Calculated properties

| Compound | Symmetry | System | Theory | Remark | Result |
|---|---|---|---|---|---|
| Si | - | B$_{\mathrm{i}}$, charge 0, spin 1/2, about Cs symmetry, nucleus: Si with 4 Si at 2.32 to 2.38 Å, 4.58 Å from the atom with the most spin | HSE06 hybrid DFT | this charge is never the stable one | integrated spin magnetization in the atom's Voronoi volume 0.034 electrons; p contribution to the site's PAW-sphere spin magnetisation 0.006 electrons; integrated d spin density inside the atomic PAW sphere 0.003 electrons |
| S at the Se site of monolayer SnSe in its puckered, phosphorene-type phase (free-standing) | - | - | r2SCAN+rVV10 | not checked against measurements | formation energy when neutral (from α-S and solid Se) -0.09 eV |
| pair of neutral Zn and Cs atoms in vacuum | - | lowest electronic state found | scalar-relativistic r2SCAN | - | energy of the next electron configuration found above the lowest at 2 Å separation 0.74 eV; energy of the next electron configuration found above the lowest at 2.2 Å separation 0.59 eV; energy of the next electron configuration found above the lowest at 2.4 Å separation 0.44 eV; energy of the next electron configuration found above the lowest at 2.6 Å separation 0.28 eV; energy of the next electron configuration found above the lowest at 2.8 Å separation 0.10 eV; energy of the next electron configuration found above the lowest at 3 Å separation 0.07 eV |
| amorphous In-Ga-Zn oxide (In:Ga:Zn = 1:1:2) | - | O atom (bonded to 1 In and 3 Zn at 1.94 to 2.22 Å), defect-free, quenched sample 2 | HSE06 on r2SCAN geometries | such values missed their lab check; a learned potential made the glass | nuclear quadrupole coupling constant C_Q of ¹⁷O 2.27 MHz |
| amorphous In$_2$O$_3$ (a-In$_2$O$_3$) | - | In atom (bonded to 6 O at 2.12 to 2.35 Å), defect-free, quenched sample 2 | r2SCAN meta-GGA | such values missed their lab check, which had only other elements; a learned potential made the glass; the sign means little, as η is near 1 | C_Q(¹¹⁵In) 161 MHz; η$_Q$ 0.97 |
| pristine (0001) facet of Co | - | ordered monolayer of the carboxylic acid C12H24O2 (R-COOH → RCOO* + ½ H2, R = undecyl), 3.81 molecules per nm², 1 per cell | rev-vdW-DF2 | not checked against measurements | reaction energy per molecule relative to the uncoated surface and gas-phase molecules (negative = favorable) -1.87 eV; monolayer formation energy per unit area from the uncoated surface and the gas (negative if favourable) -7.1 eV/nm²; work function of the bare surface 5.22 eV |
| rock salt ZnO with uncompensated vacancies on 4.17% of the O sites | - | stress-free, Zn48O46 cell | GGA-PBEsol | the same calculation in r2SCAN+rVV10 missed its lab check | total energy relative to the wurtzite structure 242.1 meV per formula unit |
| WCl$_5$⁺ + Cl + 2e⁻ channel in electron ionization of gaseous WCl$_6$ | - | - | PBE0-D3(BJ)//ωB97X-D3(BJ) | not checked against measurements | reaction threshold energy from thermochemistry at 0 K 10.72 eV |
| gas-phase reaction ZnH(OMe) → Zn + MeOH | - | - | transition-state theory on PBE0-D3(BJ) | not checked against measurements | log10 k∞ (s⁻¹) at 200 °C -13.8; log10 k∞ (s⁻¹) at 300 °C -8.9; log10 k∞ (s⁻¹) at 400 °C -5.5 |
| Si dangling bond (backed by two Ge and one Si) with added S near the interface of HfO2/SiO2 on Si0.75Ge0.25(001) strained to Si | - | 0.6 Å into the Si0.75Ge0.25 from interface 4, the lower (001) face of Si0.75Ge0.25 against SiO2 | HSE06 hybrid DFT | one site in one model; shallow levels aren't counted; a lower structure may be missing; the passivant also bonds to other atoms | charge state stable throughout the band gap of Si$_{0.75}$Ge$_{0.25}$ -1 e |
| aqueous Si-N bond scission in Si(NHSiH$_3$)$_3$-NH$_2$ (a cluster representing silicon nitride) by HF in the presence of H$_3$O⁺ | - | 3 further explicit waters, etchant at 1 mol/L, its parts already together, associative path | LC-ωPBE-D3(BJ)/SMD//B3LYP-D4 | this method missed its lab check; ωB97M-V's Si-N barriers are far below those from measured etch rates | free energy of activation ΔG$_{act}$ (25 °C, max. rise from reactants or any prior minimum) 46.2 kJ/mol; log10 of the Eyring rate constant per bond (s⁻¹) at 25 °C and 1 M preassociated etchant 4.7 |
| clean (110) surface of molybdenum | - | MoO2Cl2 adsorbed on a full inhibitor layer of N,N-dimethylaniline (bound by PhNMe2 → C8H10N* + ½ H2; 2.0 per nm²), 1.54 nm² cell | r2SCAN+rVV10 | not checked against measurements | E$_{ads}$ of the molecule (negative = bound) -3.22 eV |
| F-loss channel forming SiO(OH)⁻ in DEA to gaseous SiOF(OH) | - | - | B2GP-PLYP-D3(BJ)//ωB97X-D3(BJ) | not checked against measurements | reaction threshold energy from thermochemistry at 0 K 3.77 eV |
| P42/nmc tetragonal HfO$_2$ containing 12.5% cerium on the metal sites | - | stress-free, one quasi-random Hf28Ce4O64 cell | r2SCAN meta-GGA | not checked against measurements; the tetragonal cell is distorted, and is tetragonal only on average | average high-frequency dielectric constant ε$_∞$ 5.06 |
| gaseous LiBr | - | name: lithium bromide | ωB97M-V//ωB97X-D3(BJ) | - | bromine 4p content of the orbital vacated by vertical electron removal 99 %; RMS radius of the vertically ionized orbital 1.3 Å |
| GaTi$_2$N | P6$_3$/mmc | r2SCAN structure | r2SCAN+SOC | - | ballistic conductance per unit area across the (0001) plane 0.466 ×10¹⁵ S/m²; ballistic conductance per unit area across the (10$\bar{1}$0) plane 0.450 ×10¹⁵ S/m²; ballistic conductance per unit area across the (11$\bar{2}$0) plane 0.446 ×10¹⁵ S/m²; ballistic conductance per unit area across the (10$\bar{1}$1) plane 0.467 ×10¹⁵ S/m² |